[r2SCAN] Al2O3 in Pbcn: second-order elastic constant C44 = 138 GPa, second-order elastic constant C55 = 161 GPa, second-order elastic constant C66 = 185 GPa
[r²SCAN+U] Ni2(SO4)3 in R-3: second-order elastic constant C15 = 0.0 GPa
[r²SCAN+U] Zn3FeO4 in Amm2: distance between the nearest zinc and oxygen atoms = 1.96 Å, distance between the nearest iron and oxygen atoms = 2.00 Å
[r2SCAN] BaSrPuO6 in P312: me* along c = 38 mₑ